DFT results

[transition-state theory on rev-vdW-DF2//r2SCAN+rVV10] amorphous HfO2 surface with an OH density of 6.7 nm⁻², reaction O-H* + Hf(MeCp)2Me(OMe) → O-Hf(MeCp)2(OMe)* + CH4 (Hf(MeCp)2Me(OMe) = methoxo(methyl)bis(methylcyclopentadienyl)hafnium) at a full inhibitor layer of butylphosphonic acid (bound by BuPO3H2 + OH* → PC4H10O3* + H2O; 3.3 per nm²), less one molecule per cell,, 1.19 nm² slab cell, gas phase at 10 Pa (remark: not checked against measurements; a product has no bond to the surface, and might desorb; a surface atom is drawn up, over an unknown barrier; an unconfirmed saddle; one patch of a glass that a learned potential made; the separated products may be too high; with estimated vibrations): log10(r_net / s⁻¹) per site at 150 °C, competing reactions neglected = -1.8, log10(r_net / s⁻¹) per site at 250 °C, competing reactions neglected = -2.1, log10(r_net / s⁻¹) per site at 350 °C, competing reactions neglected = -2.3
[scalar-relativistic r2SCAN] Se–Ag pair (neutral atoms, isolated), lowest-lying state found, rV(r)/(Z_1Z_2) in atomic units (remark: not checked against measurements): φ(r = 1.3 Å) = 0.00241, φ(r = 1.4 Å) = 0.00161, φ(r = 1.5 Å) = 0.00104, φ(r = 1.6 Å) = 0.000643, φ(r = 1.8 Å) = 0.000154, φ(r = 2 Å) = -8.76e-05
[r2SCAN+rVV10] wurtzite-type GaN containing Ti at 18.8% of cation sites and charge-balancing cation vacancies at 6.25% of cation sites, zero stress, single Ga36Ti9N48 SQS, homogeneous polarization switching via the nonpolar h-BN-like phase: mean anion travel with respect to the cation sublattice = 1.227 angstrom, Z* of an anion averaged over its travel = -3.05 e
[HSE06 at r2SCAN's lattice] β-Ga2O3, complex formed by an interstitial H atom and O-site N (H(i)–N(O)), charge 0, at a 3-fold site of O, Cs symmetry, local vibrational mode: the 2nd highest of 3, a bend or wag of H across its bond to N: harmonic frequency = 1226 cm-1